1. BaBiO3 (space group Pm-3m): MACE-MPA-0 (machine-learned potential) relative energy E_rel (reference: C2/m structure) 20.86 meV/atom
2. zinc-blende InSb: HSE (remark: doubtful: it includes the strain energy of another functional's geometry) relative energy E_rel (reference: C2/m structure) -334.8 meV/atom
3. GeO2 (space group I41/amd): HSE (remark: doubtful: two programs disagree under PBEsol) relative energy E_rel (reference: C2/m structure) 18.93 meV/atom
4. FePdNi (space group #107): AM05 (remark: doubtful: it includes the strain energy of another functional's geometry) relative energy E_rel (reference: C2/m structure) 4.93 meV/atom
5. SbSe2 (space group Pa-3): DFT-LDA (remark: doubtful: it includes the strain energy of another functional's geometry) relative energy E_rel (reference: C2/m structure) 166.9 meV/atom
6. RuBi2 (space group #58): LDA (VWN) (remark: doubtful: it includes the strain energy of another functional's geometry) relative energy E_rel (reference: C2/m structure) -33.99 meV/atom
7. Fe2S3 (space group P21/m): DFT-LDA (remark: doubtful: it includes the strain energy of another functional's geometry) relative energy E_rel (reference: C2/m structure) -199.5 meV/atom
8. Ta4Mo3 (space group R3m): RPA@r2SCAN relative energy E_rel (reference: C2/m structure) 56.30 meV/atom
9. AsSb (space group Fm-3m): vdW-DF3-opt1 (remark: doubtful: it includes the strain energy of another functional's geometry) relative energy E_rel (reference: C2/m structure) 36.36 meV/atom
10. monoclinic NaSbS2 (space group C2/c), started as P-1: GGA-PBEsol relative energy E_rel (reference: C2/m structure) -10.75 meV/atom
11. perovskite LuGaO3 (space group Pnma): SevenNet-l3i5 (machine-learned potential) relative energy E_rel (reference: C2/m structure) -89.98 meV/atom
12. KCl2 (space group Fm-3m): vdW-DF3-opt2 (remark: doubtful: it includes the strain energy of another functional's geometry) relative energy E_rel (reference: C2/m structure) 324.7 meV/atom
13. SiO2 (space group #141): vdW-DF2 relative energy E_rel (reference: C2/m structure) 5.87 meV/atom
14. PbAs (space group #194): HSE (remark: doubtful: it includes the strain energy of another functional's geometry) relative energy E_rel (reference: C2/m structure) 90.42 meV/atom
15. NiGe2 (space group #139): r2SCAN-L (remark: doubtful: it includes the strain energy of another functional's geometry) relative energy E_rel (reference: C2/m structure) 292.9 meV/atom